First-principles data

## Cu interstitial in a-Ru$_{72}$B$_{28}$, relaxed from the largest voids, site-averaged
PBEsol on r2SCAN geometries results
remark: not checked against measurements; a learned potential made the glass
incorporation energy with respect to bulk Cu: 1.02 eV
formation energy of the saddle-point configuration of the lowest-barrier hop, with μ_Cu = E(bulk Cu): 2.85 eV

## bare C54-phase TiSi$_2$(001), C atom (bonded to 3 H and Al) of intact adsorbed AlMe2Cl, 0.64 nm⁻² coverage
RPBE ΔSCF on r2SCAN+rVV10 geometries results
remark: its lab check passed, but had no case like this; the thin slab distorts; the surface is metastable, as it has a lower form; at best metastable, as a reacted form is lower
E$_B$(C 1s) (E$_F$ = 0, calibrated to one experimental line): 283.82 eV

## InGaZnO$_4$ in the amorphous state, Zn atom (bonded to 4 O; 3.59 Å from the defect) at interstitial H (charge -1; as H on metal; nearest metals Zn at 1.6 Å, Ga at 1.9 Å, Zn at 2.7 Å, Zn at 3.0 Å and Zn at 3.6 Å)
LAK on r2SCAN geometries results
remark: such values missed their lab check; a learned potential made the glass; usually not the lowest form at this charge
⁶⁷Zn quadrupolar coupling constant C_Q: 20.9 MHz

## amorphous gallium-zinc oxide (1:1 Ga:Zn), O atom (neighbours Ga at 1.84 Å (which has 4 O), Zn at 1.92 Å (4 O), Zn at 2.10 Å (4 O), Zn at 2.21 Å (4 O); 2.52 Å from the defect) at interstitial H (charge -1; as H on metal; nearest metals Zn at 1.7 Å, Zn at 1.8 Å, Ga at 2.5 Å, Zn at 3.1 Å and Ga at 3.3 Å)
r2SCAN ΔSCF results
remark: not checked against measurements; a learned potential made the glass; usually not the lowest form at this charge; without the cell's charged background, about 0.2 eV higher per unit of positive charge
E$_B$(O 1s) − ⟨E$_B$(O 1s, defect-free film)⟩: -0.52 eV

## clean W(110), reaction HfCp(NMe2)3 → Hf(C5H5)(NMe2)2* + NMe2* (HfCp(NMe2)3 = (cyclopentadienyl)tris(dimethylamido)hafnium) at a full inhibitor layer of trimethylamine (bound by NMe3 → C3H8N* + ½ H2; 3.4 per nm²), A = 1.48 nm², P = 10 Pa
transition-state theory on optB88-vdW//r2SCAN+rVV10 results
remark: not checked against measurements; from a constrained structure, not a true saddle; the final products' energy is unknown; with estimated vibrations
log10 of the net rate per site in s⁻¹ at 150 °C, ignoring competing reactions: -44.4
log10 of the net rate per site in s⁻¹ at 250 °C, ignoring competing reactions: -37.3
log10 of the net rate per site in s⁻¹ at 350 °C, ignoring competing reactions: -32.4

## a 6-atom Au cluster on bare cubic TaN(100), distorted, lowest flat-lying form
DFT-PBEsol results
remark: the thin slab's layers came apart, and that gain counts as binding; a soft, vacancy-free slab, unlike the real crystal
min. d(Au–Au), intracluster: 2.77 Å
closest contact with a surface Ta atom: 2.61 Å
Q$_{Bader}$ of the cluster: -2.46 e
total Hirshfeld spin moment of the cluster: 0.0 Bohr magnetons
binding energy of the cluster to the surface, relative to the free cluster in the same frozen geometry (positive if bound): 8.90 eV

## strontium-doped Hf$_{0.5}$Zr$_{0.5}$O$_2$ in the polar Pca2_1 phase, Sr on 3.12% of cation sites with compensating V_O on 1.56% of O sites, film orientation (111), biaxial strain +2%, alloy model: one Zr$_{16}$Hf$_{15}$SrO$_{63}$ SQS, domain state: single, tensor axes: 1 = long axis, 3 = P direction from the fluorite reference
r2SCAN+rVV10 results
remark: not checked against measurements
elastic constant C$_{11}$: 301 GPa
elastic constant C$_{22}$: 363 GPa
elastic constant C$_{33}$: 364 GPa
elastic constant C$_{23}$: 112 GPa
elastic constant C$_{13}$: 85 GPa
elastic constant C$_{12}$: 111 GPa

## wurtzite CoO(0001) with 5.7 bridging OH per nm² (a model of native cobalt oxide), reaction Ru(tmm)(CO)3 → Ru(tmm)(CO)2* + CO (Ru(tmm)(CO)3 = tricarbonyl(trimethylenemethane)ruthenium) at a full inhibitor layer of acetic acid (bound by AcOH + OH* → C2H3O2* + H2O; 5.7 per nm²), less one molecule per cell,, in-plane cell area 1.40 nm²
r2SCAN+rVV10 results
remark: not checked against measurements
saddle-point energy relative to the isolated reactants: 1.45 eV
reaction barrier from the adsorbed state: 2.18 eV
transition-state energy difference between the inhibited and uninhibited surfaces (inhibited − uninhibited, each at its best site): 0.76 eV
reaction energy with the products still adsorbed, referenced to the separated reactants: 1.02 eV
reaction energy between isolated reactants and isolated products: 1.04 eV